[r²SCAN] AlCuPd₂ [I4/mmm], (100) facet, slab thickness = 8.0 Å (remark: doubtful): density of states within about 0.2 eV of the Fermi level = 0.369 states/eV per atom
[LDA] Cu₉Ag [P4/mmm], (101) facet, slab thickness = 10.2 Å: density of states within about 0.2 eV of the Fermi level = 0.305 states/eV per atom
[r2SCAN+SOC] Ti2NbZn [I4/mmm], (100) surface, 5.9 Å film: density of states within about 0.2 eV of the Fermi level = 1.200 states/eV per atom
[PBEsol] Pt₃Te₂ [R32], (0001) facet, slab thickness = 10.6 Å: density of states within about 0.2 eV of the Fermi level = 0.514 states/eV per atom
[LDA] AlAu₂, (110) thin film, ~8 Å thick: density of states within about 0.2 eV of the Fermi level = 0.323 states/eV per atom
[HSE06] PtSi, (110) thin film, ~8 Å thick: density of states within about 0.2 eV of the Fermi level = 0.223 states/eV per atom
[HSE12] Y₆C₂PS₃ [C2/m], (010) facet, slab thickness = 5.6 Å: density of states within about 0.2 eV of the Fermi level = 0.171 states/eV per atom
[HSE06] Ga₄Mn₂Y [I4/mmm], (101) facet, slab thickness = 8.0 Å: density of states within about 0.2 eV of the Fermi level = 0.361 states/eV per atom, spin polarisation near the Fermi level = -12.45 %, largest spin moment on one atom = 4.382 μB